amorphous phase of In-Ga-Zn-O with 1:2:1 cation stoichiometry, In atom (bonded to 5 O; 3.58 Å from the defect) at an O vacancy (charge 0; the missing O was bonded to 1 In and 2 Ga; nearest metals Ga at 1.5 Å, Ga at 1.6 Å, In at 2.3 Å, Zn at 2.9 Å and Zn at 2.9 Å) / HSE06 on r2SCAN geometries (remark: such values missed their lab check, which had only other elements; a learned potential made the glass) / ¹¹⁵In C_Q: 292 MHz
fluorinated monoclinic HfO2(001), with 7.6 bridging F per nm², Zn atom (bonded to 2 C, and to O of the surface) of intact adsorbed ZnEt2, coverage 0.95 per nm² / r2SCAN ΔSCF on r2SCAN+rVV10 geometries (remark: not checked against measurements; one of several forms of this termination; the surface is metastable, as it has a lower form) / core-level Zn 2p3/2 binding-energy shift relative to Zn bonded to 2 C in gaseous ZnEt2: -1.13 eV / initial-state part of the Zn 2p3/2 shift (relative to Zn bonded to 2 C in gaseous ZnEt2): 0.03 eV / final-state (screening) part of the Zn 2p3/2 shift (relative to Zn bonded to 2 C in gaseous ZnEt2): -1.16 eV
H interstitial at SiO2/polar GaN interfaces, in a-SiO2, 1.8 Å from interface 1 with the Ga face (0001) of GaN, relaxed with 1 O bond(s) at charge +1 and 1 Si bond(s) at charge -1 / HISS (remark: one site in one model; includes a wider rearrangement of the stack; the H stays a proton, with its electrons on the stack's own atoms; its depth differs with its charge; the same calculation in HSE06 missed its lab check) / effective correlation energy U_eff at charge state 0: -1.94 eV
diamond cubic Si, sulfur–fluorine defect pair (S_Si–F_i), charge 0, spin 1/2, about Cs symmetry, nucleus: F with 1 Si at 1.62 Å, part of the defect, 3.24 Å from the atom with the most spin / PBEsol on HSE06 geometries (remark: probably depends on the cell's size; sensitive to the k-mesh) / integrated spin magnetization in the atom's Voronoi volume: 0.016 electrons
indium substituting for silicon near the interface of amorphous SiO2 on amorphous InGaZnO4, interface 2, depth 5.8 Å into a-SiO2, 4 oxygen neighbors / HSE06 hybrid DFT (remark: one site in one model; shallow levels aren't counted) / stable charge state q at EF = EV (amorphous InGaZnO4): 2 e / stable charge q with the Fermi energy at the amorphous InGaZnO4 conduction-band edge: -1 e
Al2O3 on GaN(0001), O atom (bonded to 3 Al at 1.72 to 1.87 Å; 3.0 Å from the defect's centre; 2.9 Å into the amorphous Al2O3 from the interface at the Ga face (0001) of GaN) at interstitial H (charge -1; 4.2 Å into the amorphous Al2O3 from the interface at the Ga face (0001) of GaN) in a stack / r2SCAN ΔSCF on HSE06 geometries (remark: atoms' shifts narrowly missed their lab check; one small model of the interface; the glass has partly ordered) / core-level shift (CLS) of O 1s from its mean binding energy inside the pristine (defect-free) amorphous Al2O3: -1.12 eV
single W adatom on Ta(110) with Sb in a quarter of its top layer / r2SCAN+rVV10 (remark: this method missed its lab check on metal adatoms; the adatom is metastable, as it's lower once it enters or rearranges the surface; the adatom is partly embedded, or the surface buckles under it; the added element's arrangement is assumed) / E_ads (vs. isolated atom, negative = bound): -5.773 eV
In3AlAs4 (space group P-43m), Rh on In's site, an ordered alloy / HSE06 hybrid DFT / minimum Rh–As interatomic distance in charge state -1: 2.46 angstrom / displacement of Rh from the lattice site in charge state -1: 0.00 angstrom
COOH(ads) on Ir(211) precovered with cyclopentadienyl (Cp) groups at 1.6 per nm², surface cell area 1.82 nm² / rev-vdW-DF2 (remark: this method missed its lab check on clean surfaces; the clean surface's cell may differ in width) / change in E_ads with respect to the pristine surface (positive = less strongly bound): -0.06 eV
amorphous Ga-Zn oxide (Ga:Zn = 2:1), Ga atom (neighbours O at 1.83, 1.85, 1.88 and 1.93 Å; nearest metal Zn at 2.92 Å; 3.78 Å from the defect) at an O vacancy (charge +1; the missing O was bonded to 3 Ga; nearest metals Ga at 1.6 Å, Ga at 2.1 Å, Ga at 2.2 Å, Ga at 3.1 Å and Zn at 3.3 Å) / r2SCAN meta-GGA (remark: not checked against measurements; a learned potential made the glass; this method's Ga and In couplings were 30 to 70% too small in two measured radicals; the isotropic part lacks core polarization; this form is never the stable one in HSE06) / isotropic hyperfine coupling a_iso of gallium-69: 48.5 MHz / ⁶⁹Ga principal hyperfine coupling (smallest in magnitude): 45.4 MHz / ⁶⁹Ga hyperfine coupling Ayy (intermediate-magnitude principal value): 45.6 MHz / ⁶⁹Ga HFC tensor principal value of greatest magnitude: 54.6 MHz
rhombohedral LaAlO3 (space group R-3c), Si on Al's site next to interstitial H, charge 0, C1 symmetry, local vibrational mode: the highest of 3 / r2SCAN meta-GGA (remark: may depend on the cell's size and k-points) / harmonic frequency shift on replacing the defect's hydrogen with deuterium: -451.3 cm⁻¹ / harmonic H/D frequency ratio with the defect's H replaced by D: 1.404
Mo (space group Im-3m), vacancy-mediated migration of lanthanum, occupying the Mo lattice site, associated with a missing Mo atom / r2SCAN meta-GGA (remark: not checked against measurements) / migration energy for three-dimensional diffusion: 2.47 eV / E_saddle,max (solute hops) − E_min (solute–vacancy pair): 2.47 eV / binding energy of the solute–vacancy pair (positive values mean binding): 1.55 eV